Computed values

formula; symmetry; system; method; remark; result
Ta2PdSe2S4; C2/m; holes; HSE06+SOC; -; thermoelectric power at 300 K and a carrier density of 1e+21 cm⁻³ 6 μV/K
AuInSnSe3; Cmcm; electrons; r2SCAN+SOC; The undoped crystal's own electrons and holes change the coefficient by 10 μV/K or more up to 10¹⁹ per cm³ at 600 K and up to 10¹⁹ at 900 K, and the second set's often at heavier doping and lower temperature too. Those values hang on the gap, and on giving electrons and holes the same relaxation time. r2SCAN usually makes a gap too narrow. HSE06 gives these bands a gap of 0.63 eV; thermoelectric power at 300 K and a carrier density of 1e+21 cm⁻³ -36 μV/K
Ca2Ge; Pnma; holes; HSE06+SOC; -; thermoelectric power at 300 K and a carrier density of 1e+21 cm⁻³ 18 μV/K
K4P3; Cmcm; electrons; r2SCAN+SOC; The undoped crystal's own electrons and holes change the coefficient by 10 μV/K or more up to 10²⁰ per cm³ at 300 K, up to 10²¹ at 600 K and up to 10²¹ at 900 K, and the second set's often at heavier doping and lower temperature too. Those values, of which some even have their sign reversed, hang on the overlap, and on giving electrons and holes the same relaxation time. r2SCAN can close a real gap. HSE06 gives these bands no gap; "thermoelectric power at 300 K and a carrier density of 1e+18 cm⁻³ 2 μV/K; thermoelectric power at 300 K and a carrier density of 1e+19 cm⁻³ 2 μV/K; thermoelectric power at 300 K and a carrier density of 1e+20 cm⁻³ 2 μV/K"